Calculated properties

[r2SCAN+D3(BJ)] LaLuO₃ [P6̄m2, #187]: V/N = 19.8 Å³/atom
[HSE06] SrCaYAgSe4 [P2/m], -1.6% biaxial strain in the (001) plane: calculated min. direct gap = 2.156 eV